Calculated properties

InS₃Si (P3̄1m), two-dimensional structure, 3 layers thick by MS1 -> computed minimum vertical band gap 2.404 eV